{"compound": "a-SiPOx (Si:P = 82:18)", "method": "r²SCAN+rVV10", "remark": "a learned potential made the glass; this method failed its lab check; its conductivities tend to be low", "κ_AF(600 K) [W m-1 K-1]": 1.07}
{"compound": "a-Si₀.₉₃₄B₀.₀₆₆:H (24 at.% H, density 1.995 g/cm³)", "method": "r²SCAN+rVV10", "remark": "a learned potential made the glass; the alloy has partly unmixed; this method failed its lab check; its conductivities tend to be low", "κ_AF(100 K) [W m-1 K-1]": 0.344, "κ_AF(150 K) [W m-1 K-1]": 0.441, "κ_AF(200 K) [W m-1 K-1]": 0.497, "κ_AF(250 K) [W m-1 K-1]": 0.530, "κ_AF(400 K) [W m-1 K-1]": 0.575, "κ_AF(500 K) [W m-1 K-1]": 0.587}
{"compound": "amorphous indium gallium zinc oxide (In₀.₄Ga₀.₃₂Zn₀.₂₈O₁.₃₆)", "method": "r²SCAN+rVV10", "remark": "a learned potential made the glass; this method failed its lab check; its conductivities tend to be low", "κ_AF(600 K) [W m-1 K-1]": 0.902}
{"compound": "amorphous Si63Ca37 oxynitride with 40% N", "method": "r²SCAN+rVV10", "remark": "a learned potential made the glass; this method failed its lab check; its conductivities tend to be low", "κ_AF(100 K) [W m-1 K-1]": 0.450, "κ_AF(150 K) [W m-1 K-1]": 0.632, "κ_AF(200 K) [W m-1 K-1]": 0.756, "κ_AF(250 K) [W m-1 K-1]": 0.843, "κ_AF(400 K) [W m-1 K-1]": 0.991, "κ_AF(500 K) [W m-1 K-1]": 1.04}
{"compound": "a-AlSiBOx (Al:Si:B = 50:34:16)", "method": "r²SCAN+rVV10", "remark": "a learned potential made the glass; this method failed its lab check; its conductivities tend to be low", "κ_AF(600 K) [W m-1 K-1]": 1.13}
{"compound": "a-SiCaOx (Si:Ca = 58:42)", "method": "r²SCAN+rVV10", "remark": "a learned potential made the glass; this method failed its lab check; its conductivities tend to be low", "κ_AF(100 K) [W m-1 K-1]": 0.461, "κ_AF(150 K) [W m-1 K-1]": 0.619, "κ_AF(200 K) [W m-1 K-1]": 0.720, "κ_AF(250 K) [W m-1 K-1]": 0.789, "κ_AF(400 K) [W m-1 K-1]": 0.906, "κ_AF(500 K) [W m-1 K-1]": 0.947}
{"compound": "amorphous Si40Al31Ti19B10 oxide", "method": "r²SCAN+rVV10", "remark": "a learned potential made the glass; this method failed its lab check; its conductivities tend to be low", "κ_AF(100 K) [W m-1 K-1]": 0.454, "κ_AF(150 K) [W m-1 K-1]": 0.644, "κ_AF(200 K) [W m-1 K-1]": 0.779, "κ_AF(250 K) [W m-1 K-1]": 0.877, "κ_AF(400 K) [W m-1 K-1]": 1.05, "κ_AF(500 K) [W m-1 K-1]": 1.11}
{"compound": "a-AlPBSiOx (Al:P:B:Si = 61:17:14:8)", "method": "r²SCAN+rVV10", "remark": "a learned potential made the glass; this method failed its lab check; its conductivities tend to be low", "κ_AF(100 K) [W m-1 K-1]": 0.462, "κ_AF(150 K) [W m-1 K-1]": 0.691, "κ_AF(200 K) [W m-1 K-1]": 0.861, "κ_AF(250 K) [W m-1 K-1]": 0.985, "κ_AF(400 K) [W m-1 K-1]": 1.20, "κ_AF(500 K) [W m-1 K-1]": 1.27}
{"compound": "a-Si-Mg-O-N (cation ratio Si:Mg = 90:10, N/(N+O) = 0.25)", "method": "r²SCAN+rVV10", "remark": "a learned potential made the glass; this method failed its lab check; its conductivities tend to be low", "κ_AF(600 K) [W m-1 K-1]": 1.20}
{"compound": "a-AlLaTaOx (Al:La:Ta = 51:33:16)", "method": "r²SCAN+rVV10", "remark": "a learned potential made the glass; this method failed its lab check; its conductivities tend to be low", "κ_AF(100 K) [W m-1 K-1]": 0.376, "κ_AF(150 K) [W m-1 K-1]": 0.530, "κ_AF(200 K) [W m-1 K-1]": 0.645, "κ_AF(250 K) [W m-1 K-1]": 0.728, "κ_AF(400 K) [W m-1 K-1]": 0.867, "κ_AF(500 K) [W m-1 K-1]": 0.911}
{"compound": "amorphous tin indium gallium oxide (Sn₀.₆₃In₀.₂₉Ga₀.₀₈O₁.₈₁₅)", "method": "r²SCAN+rVV10", "remark": "a learned potential made the glass; this method failed its lab check; its conductivities tend to be low", "κ_AF(100 K) [W m-1 K-1]": 0.444, "κ_AF(150 K) [W m-1 K-1]": 0.592, "κ_AF(200 K) [W m-1 K-1]": 0.697, "κ_AF(250 K) [W m-1 K-1]": 0.770, "κ_AF(400 K) [W m-1 K-1]": 0.885, "κ_AF(500 K) [W m-1 K-1]": 0.919}
{"compound": "a-ZrAlHfOx (Zr:Al:Hf = 57:33:10)", "method": "r²SCAN+rVV10", "remark": "a learned potential made the glass; this method failed its lab check; its conductivities tend to be low", "κ_AF(600 K) [W m-1 K-1]": 1.22}